crystal  symmetry  case  theory  remark  result
a 4-atom Pt cluster on bare θ-TaN(0001), ending in Ta  -  unreacted with the surface  PBEsol  the same calculation in r2SCAN+rVV10 missed its lab check  energy of the heaped or upright form less the flat-lying form 2.42 eV
AbA BcB-stacked MoS2 bilayer at 0° twist  -  biaxial strain ε = +4%, site order: bottom to top, uppercase = anion  HSE06 on r²SCAN+rVV10 geometries  not checked against measurements  calculated electronic band gap 0.80 eV
wurtzite-type Al0.75Sc0.25N with gadolinium substituted on 16.7% of the cation sites  -  fully relaxed, one Al28Sc12Gd8N48 SQS, uniform switching through the layered hexagonal (P6_3/mmc) structure  r2SCAN  -  switched charge density along c divided by two (Ps) 103.0 μC/cm²
amorphous In-Ga-O with In:Ga = 3:1  -  In atom (neighbours O at 2.17, 2.24, 2.24, 2.24 and 2.31 Å; nearest metal Ga at 2.96 Å; 1.95 Å from the defect) with the most spin in its sphere at an O vacancy holding one H (charge 0; as H on metal; the missing O was bonded to 4 In; nearest metals In at 1.9 Å, In at 2.0 Å, In at 2.4 Å, In at 3.8 Å and In at 3.8 Å)  HSE06 on r²SCAN geometries  not checked against measurements; a learned potential made the glass; it may ionize in a larger cell; this method's Ga and In couplings were 30 to 70% too small in two measured radicals; the isotropic part lacks core polarization; this form is never the stable one in HSE06  ¹¹⁵In isotropic hyperfine coupling constant 4467 MHz; weakest principal hyperfine coupling to the indium-115 nucleus 4397 MHz; second-strongest principal hyperfine coupling to the indium-115 nucleus 4399 MHz; A_max(¹¹⁵In) (hyperfine principal value of largest magnitude) 4604 MHz
otherwise H-terminated Ge(110)  -  band of the bend of SiH bonded to Ge (one mode per cell) at the reacting site after the step SiH3* → SiH* + H2(g) (at two bonded surface atoms (Ge-SiH3 and Ge-H)), cell covering 1.4 square nanometres  r²SCAN+rVV10  the product may have lower forms  contribution of the assigned motion to the band 69 %
gaseous RuH2Cl⁻  -  triplet, anion of: chlorodihydridoruthenium  ωB97M-V//ωB97X-D3(BJ)  the singlet is spin-contaminated, so the true gap is probably about twice this  electronic energy of the singlet state with respect to the triplet state 0.40 eV
OH-terminated amorphous SiO2 (4.1 OH nm⁻²)  -  N atom (in C6H16NSi; bonded to 2 C and Si; accepting an H bond from O) of the adsorbed product of the step O-H* + SiMe3(NEt2) → O-SiMe2(NEt2)* + CH4, surface concentration Γ = 0.69 nm⁻²  HSE06 ΔSCF on r²SCAN+rVV10 geometries  its lab check passed, but had no case like this; one small patch, and a learned potential made the glass; the surface is metastable, as it has a lower form; the product may have lower forms  N 1s XPS peak position on a binding-energy scale zeroed at the adsorbate-free surface's vacuum level and calibrated with one measured line 404.15 eV
the reaction cyclo[CH(SiH3)CHCHCHCH]* → cyclo[CH(SiH2)CHCHCHCH]* + H* on Si-terminated NiSi2(111)  -  -  optB88-vdW//rev-vdW-DF2  the same calculation in rev-vdW-DF2 missed its lab check  barrier height from the adsorbed reactant to the transition state 1.55 eV; transition-state energy relative to the gas-phase reactant 0.18 eV
YCoGe2  Cmcm  structure optimized with r2SCAN, axes chosen so that b > a > c  PBEsol  -  Fermi velocity averaged over the Fermi surface 5.61 ×10⁵ m/s
neutral hydrolysis of the Si–O bond in the Zr silicate model cluster Si(OH)3-OZr(OH)3 in water  -  associative pathway in pure water, 3 extra explicit H2O  ωB97M-V/C-PCM//B3LYP-D4  this method missed its lab check; includes the metal's uptake of water; the metal may hold too few waters; forms with a further bridge, which can be much lower, were left out  ΔG of the reactant complex vs. separated reactants (25 °C) -67.4 kJ mol⁻¹; free energy of TS1 (Si–O formation with H transfer) relative to the isolated reactants at 25 °C 21.9 kJ mol⁻¹; ΔG of the adduct intermediate with respect to the separate reactants at 25 °C -10.7 kJ mol⁻¹; ΔG‡(TS2) with respect to the separated reactants for Si–O bond scission at 25 °C 4.4 kJ mol⁻¹; relative Gibbs energy of the post-reaction complex (25 °C, separated reactants as zero) -34.7 kJ mol⁻¹
the reaction SiCl3CH3* → CH3* + SiCl3* on Mo(110)  -  -  harmonic transition-state theory on RPBE//rev-vdW-DF2  the path may rise further; only an estimate, as no saddle converged; further bonds break past the saddle; the reactant is unbound in this method, so this means little  log10 k_fwd (s⁻¹) at 200 °C 9.6; log10 k_fwd (s⁻¹) at 300 °C 10.0; log10 k_fwd (s⁻¹) at 400 °C 10.3
the reaction IrCl(CO)3* + Zn(C2H5)* → Zn(C2H5)Cl* + Ir(CO)3* on Ir(111)  -  -  harmonic transition-state theory on RPBE//rev-vdW-DF2  a bond is so stretched that an adsorbate may be little more than its pieces; no saddle, and the path may rise further  log10 kb (s⁻¹ per site, unit coverages) at 300 °C 10.2
self-trapped holes (a peroxide at charge +2) in amorphous In-Zn oxide (In:Zn = 5:1)  -  on atoms within a few Å of an O site at the top of the valence band, originally bonded to Zn at 1.90 Å, In at 2.09 Å, In at 2.22 Å, Fermi level at the conduction band minimum, against the perfect film  r2SCAN  a learned potential made the glass; not checked against measurements, and a related check on crystals missed; a single hole may be bound too weakly; one site in one model  defect formation energy E^f[X^q] for q = +1 0.93 eV
Al(Me-amd)Cl adsorbed on Al/Sc-terminated Al3Sc(111)  -  Me-amd: N,N'-dimethylacetamidinate  rev-vdW-DF2  -  net Bader charge of the adsorbate -0.25 e; ΔWF on adsorption, 1.16 nm² per adsorbate -0.80 eV; upper end of the adsorbate's harmonic vibrational spectrum 3054 cm-1
the reaction CH3O* → HCHO* + H* on Ru/Si-terminated CsCl-type RuSi(110)  -  -  rev-vdW-DF2  not checked against measurements  reaction energy with each species adsorbed separately 0.52 eV
the gas-phase dissociative ionization e⁻ + GeMe3(OCH2CF3) → GeMe2(OCH2CF3)⁺ + CH3 + 2 e⁻  -  -  PBE0-D3(BJ)//ωB97X-D3(BJ)  not checked against measurements  0 K thermochemical threshold energy 9.79 eV